formula; space group; case; theory; result; observed
PtNi2Si4; R-3m; -; HSE06; theoretical band gap 0.00 eV; -
CaAu2Ge2; I4/mmm; neutral H in an interstitial position (H(i)), supercell size: 25 atoms, reference: pure elements; r2SCAN; formation energy 0.62 eV; -
Fr2LaAgBr6; Fm-3m; substitutional Cl on the Br site (Cl(Br)), 1-in-18 replacement; DD-r²SCANH; "theoretical widest gap near the Fermi level 5.983 eV; theoretical gap between filled and empty levels 5.983 eV"; -
YScRhPt (110) surface; P4mm; 4.7 Å thin film; PBEsol; surface energy 1.29 J/m2; -
Mg3ZnSn2O8; Imm2; neutral Sn interstitial, 28-atom cell; r2SCAN; largest shift of a host atom 1.394 Å; -
NpO2F2; R-3m; sheet, 1 layer; mBEEF; ionization potential 8.21 eV; -
Ta3W2Ru; P4/mmm; (101) surface, 12.1 Å film; HISS+SOC; theoretical band gap 0.00 eV; -
RbBr; R3m; -; r2SCAN; "elastic constant C44 9.36 GPa; Poisson's ratio (Hill average) 0.297; longitudinal speed of sound in a polycrystal 2.600 km/s; transverse speed of sound in a polycrystal 1.397 km/s; elastic Debye temperature 134.1 K"; "RbBr (B1, Fm-3m): transverse speed of sound 1.37 km/s (polycrystal); RbBr (Fm-3m): Debye temperature 131 K (calorimetric, low-temperature limit); RbBr (rock salt, Fm-3m): Poisson's ratio 0.298 (single crystal, 295 K, Hill average of single-crystal constants, ultrasonic pulse), longitudinal speed of sound 2.585 km/s (single crystal, 295 K, Hill average of single-crystal constants, ultrasonic pulse)"